Calculated properties

| Crystal | System | Theory | Remark | Result |
|---|---|---|---|---|
| SiO2 (amorphous, dried, strained and exposed Si, free OH: 1.4/nm²) | surface O atom (bonded to H and Si, and to Al of the adsorbate; level with the adsorbate-free surface's top heavy atom) beside intact adsorbed AlEt3, adsorbed at an areal density of 0.69/nm² | r2SCAN ΔSCF on r2SCAN+rVV10 geometries | its lab check passed, but had no case like this; one small patch, and a learned potential made the glass; the surface is metastable, as it has a lower form; at best metastable, as a reacted form is lower | core-level O 1s binding energy (from the vacuum level of the adsorbate-free surface, calibrated to one measured line) 539.61 eV; core-level O 1s binding-energy shift (relative to the substrate's own line) 1.44 eV; initial-state part of the O 1s shift (relative to the substrate's own line) 1.15 eV; final-state (screening) part of the O 1s shift (relative to the substrate's own line) 0.29 eV |
| clean monoclinic HfO2(001) slab | surface O atom (bonded to 2 Hf, and to O of the adsorbate; 0.3 Å below the adsorbate-free surface's top heavy atom) beside adsorbed atomic O, adsorbed at an areal density of 0.95/nm² | PBEsol ΔSCF on r2SCAN+rVV10 geometries | its lab check passed, but had no case like this; the surface is metastable, as it has a lower form; less sure, as electrons probably drifted into a level that the hole pulls down | core-level O 1s binding energy (from the vacuum level of the adsorbate-free surface, calibrated to one measured line) 537.91 eV; core-level O 1s binding-energy shift (relative to the substrate's own line) 1.73 eV |